Within hybrid DFT (HSE06), N on C's site next to interstitial N in 4H-SiC in P63mc (4H polytype, charge +1, spin 1/2, on the quasi-cubic site of C, about Cs symmetry, nucleus: Si with 2 N at 1.67 to 1.85 Å and 2 C at 1.86 Å, 2.45 Å from the atom with the most spin) (remark: the isotropic part lacks core polarization) is found to have an isotropic ²⁹Si hyperfine parameter A$_{iso}$ of -101 MHz and an axial component b of the ²⁹Si hyperfine tensor (A∥ = a + 2b) of -3.53 MHz.

The $\mathrm{N_{O}}$-$\mathrm{F_{i}}$ complex in alpha-quartz SiO$_2$ (charge -1, spin 1/2, about C1 symmetry, nucleus: Si with 3 O at 1.62 to 1.63 Å and 1 N at 1.69 Å, 1.69 Å from the atom with the most spin) was studied in r2SCAN on HSE06 geometries (remark: the isotropic part lacks core polarization), where its isotropic ²⁹Si hyperfine parameter A$_{iso}$ equals 33.5 MHz and its axial component b of the ²⁹Si hyperfine tensor (A∥ = a + 2b) equals -2.99 MHz.